First-principles data

crystal	system	method	remark	result
AlH<sub>2</sub>(CH<sub>3</sub>) adsorbate on D0₂₃-type ZrAl<sub>3</sub>(110), Al termination	-	r2SCAN+rVV10//rev-vdW-DF2	the same calculation in rev-vdW-DF2 missed its lab check	adsorption energy E<sub>ads</sub> (negative = bound) -2.47 eV; E<sub>form</sub> (ref. Al(s), CH<sub>4</sub>(g), H<sub>2</sub>(g)) -0.72 eV
SiH3CH3 adsorbed on Si-terminated IrSi(011) (axes b < a < c) precovered with 8.9 CH3 per nm²	surface cell area 1.57 nm²	rev-vdW-DF2	this method missed its lab check on clean surfaces; the layer rearranges into a lower form than its reference	adsorption energy E<sub>ads</sub> (negative = bound) -0.25 eV
Co(CO)<sub>3</sub>(NO) adsorbed on Si(111)-(1×1)-H with monolayer H termination of the top Si atoms	undissociated, 0.87 molecules/nm²	RPBE-D3//r2SCAN+rVV10	not checked against measurements	adsorption energy (negative if bound) -0.28 eV
TaI<sub>5</sub> adsorbed on Si-terminated TaSi<sub>2</sub>(10-12) precovered with 13.8 H per nm²	surface cell area 1.53 nm²	RPBE//rev-vdW-DF2	the same calculation in rev-vdW-DF2 missed its lab check on clean surfaces	adsorption energy E<sub>ads</sub> (negative = bound) 0.37 eV
SiMe3Cl adsorbed on β-Si3N4(0001) with 6.0 Si-H and 6.0 NH per nm²	undissociated, 0.67 molecules/nm²	RPBE-D3//r2SCAN+rVV10	not checked against measurements	adsorption energy (negative if bound) -0.53 eV
C<sub>2</sub>H<sub>6</sub> on pristine rutile-type SnO<sub>2</sub>(110)	undissociated, 0.78 molecules/nm²	HSE06-D3//r2SCAN+rVV10	depends on the slab's thickness	adsorption energy (negative if bound) -0.56 eV
SiH<sub>3</sub>CH<sub>3</sub> coadsorbed with a pre-existing Cp adlayer (1.9 per nm²) on Co/Si-terminated CoSi(100)	surface cell area 1.56 nm²	RPBE//rev-vdW-DF2	the same calculation in rev-vdW-DF2 missed its lab check on clean surfaces; it may split as it lands	adsorption energy E<sub>ads</sub> (negative = bound) -0.46 eV
CH<sub>3</sub> adsorbed on Al-terminated Al<sub>3</sub>Ta(110) precovered with 7.2 Br per nm²	surface cell area 1.4 nm²	RPBE//rev-vdW-DF2	the same calculation in rev-vdW-DF2 missed its lab check on clean surfaces; the surface itself rearranges; the layer rearranges into a lower form than its reference; may include a further rebuilding of the surface	adsorption energy E<sub>ads</sub> (negative = bound) -1.16 eV; adsorption energy difference from the bare surface (positive if weaker) 0.63 eV
BCl<sub>3</sub> on alpha-Al<sub>2</sub>O<sub>3</sub>(1-102) bearing 4.1 singly coordinated OH and 4.1 bridging OH per nm²	undissociated, 0.82 molecules/nm²	HSE06-D3//r2SCAN+rVV10	not checked against measurements	adsorption energy (negative if bound) -2.02 eV
bare m-HfO<sub>2</sub>(001) with adsorbed H<sub>2</sub>O<sub>2</sub>	undissociated, 0.95 molecules/nm²	rev-vdW-DF2//r2SCAN+rVV10	the surface is metastable, as it has a lower form; at best metastable, as a reacted form is lower in r2SCAN+rVV10; a bond of the surface opens	adsorption energy (negative if bound) -1.52 eV
C6H6 adsorbed on Mo/Si-terminated tetragonal MoSi2(110)	-	rev-vdW-DF2	this method missed its lab check	adsorption energy E<sub>ads</sub> (negative = bound) -0.77 eV; E<sub>f</sub> (vs. CH<sub>4</sub>(g), H<sub>2</sub>(g)) 5.59 eV
pyridine adsorbed on fluorinated anatase TiO2(001), with 4.7 terminal F per nm²	undissociated, 0.78 molecules/nm²	HSE06-D3//r2SCAN+rVV10	not checked against measurements; the real surface's reconstruction is left out	adsorption energy (negative if bound) -1.32 eV
SiH3N(CH3)2 adsorbed on Si-terminated tetragonal WSi2(112) precovered with 6.4 Br per nm²	1.24 nm² cell	optB88-vdW//rev-vdW-DF2	the same calculation in rev-vdW-DF2 missed its lab check on clean surfaces; the surface itself rearranges; the layer has a lower arrangement that the search missed	adsorption energy E<sub>ads</sub> (negative = bound) -0.57 eV
O<sub>2</sub> on Ru(10-15) with 1.2 DMBD nm⁻² preadsorbed	1.69 nm² cell, dmbd: 2,3-dimethylbutadiene	optB88-vdW//rev-vdW-DF2	the same calculation in rev-vdW-DF2 missed its lab check on clean surfaces; an adsorbed state may be short-lived; it may split as it lands	adsorption energy E<sub>ads</sub> (negative = bound) -2.96 eV
HCOOH adsorbed on Mo(110) with a precoverage of 2.9 (CH<sub>3</sub>)<sub>3</sub>CN nm⁻²	surface cell area 1.75 nm²	rev-vdW-DF2	this method missed its lab check on clean surfaces	adsorption energy E<sub>ads</sub> (negative = bound) -1.28 eV
TiF4 adsorbed on Al-terminated γ-TiAl(110) precovered with 3.7 CH3CH(CH2)CH3 per nm²	surface cell area 1.37 nm²	r2SCAN+rVV10//rev-vdW-DF2	the same calculation in rev-vdW-DF2 missed its lab check on clean surfaces; the surface itself rearranges; may include a further rebuilding of the surface; the slab's lower magnetic state isn't used	adsorption energy E<sub>ads</sub> (negative = bound) -2.29 eV; adsorption energy difference from the bare surface (positive if weaker) 0.60 eV